When MnGaSi (#123) is calculated with r²SCAN (remark: the magnetic order is undecided), the net magnetization is 0.28 μB per atom. When LaBi3O6 (#5) is calculated with r2SCAN+rVV10, the volume is 17.9 A^3/atom.